When a Te interstitial in cubic Mg$_3$ZnTe$_4$ [P$\bar{4}$3m, cubic] (under the most favorable growth conditions for the defect) is calculated with r²SCAN+rVV10 with HSE06 band edges, the defect formation energy ΔH$_D$,q (q = +3, E$_F$ = E$_V$) is 1.74 eV, the defect formation energy ΔH$_D$,q (q = +2, E$_F$ = E$_V$) is 1.25 eV, the defect formation energy ΔH$_D$,q (q = +1, E$_F$ = E$_V$) is 1.31 eV, the defect formation energy ΔH$_D$,q (q = 0, E$_F$ = E$_V$) is 1.67 eV, the defect formation energy ΔH$_D$,q (q = -1, E$_F$ = E$_V$) is 4.15 eV and the defect formation energy ΔH$_D$,q (q = -2, E$_F$ = E$_V$) is 6.07 eV. We ran r²SCAN with HSE06 band edges on a Ca vacancy in monoclinic SrCa$_5$S$_6$ [C2/m, monoclinic] (4g site at (0, 0.33, 0), under growth conditions most favorable to the defect) and found that its defect formation energy ΔH$_D$,q (q = +4, E$_F$ = E$_V$) is 1.99 eV, its defect formation energy ΔH$_D$,q (q = +3, E$_F$ = E$_V$) is 1.89 eV, its defect formation energy ΔH$_D$,q (q = +2, E$_F$ = E$_V$) is 1.64 eV, its defect formation energy ΔH$_D$,q (q = 0, E$_F$ = E$_V$) is 3.21 eV, its defect formation energy ΔH$_D$,q (q = -1, E$_F$ = E$_V$) is 3.58 eV and its defect formation energy ΔH$_D$,q (q = -2, E$_F$ = E$_V$) is 4.43 eV. When an O vacancy in monoclinic Bi$_2$Ti$_2$O$_7$ (bismuth pyrotitanate) [C2/m, monoclinic] (8j position, fractional coordinates 0.23, 0.33, 0.74, at the defect's most favourable allowed chemical potentials) is calculated with r²SCAN with HSE06 band edges (remark: further charges may be stable), the defect formation energy ΔH$_D$,q (q = +2, E$_F$ = E$_V$) is -3.39 eV, the defect formation energy ΔH$_D$,q (q = 0, E$_F$ = E$_V$) is 2.38 eV, the defect formation energy ΔH$_D$,q (q = -1, E$_F$ = E$_V$) is 5.66 eV and the defect formation energy ΔH$_D$,q (q = -2, E$_F$ = E$_V$) is 9.19 eV. When an Al dopant on a Si site in triclinic Ca$_2$TiSnSi$_2$O$_{10}$ [P$\bar{1}$, triclinic] (under the most favorable growth conditions for the defect) is calculated with r²SCAN with HSE06 band edges, the defect formation energy ΔH$_D$,q (q = +2, E$_F$ = E$_V$) is 0.88 eV, the defect formation energy ΔH$_D$,q (q = 0, E$_F$ = E$_V$) is 2.02 eV and the defect formation energy ΔH$_D$,q (q = -1, E$_F$ = E$_V$) is 3.28 eV.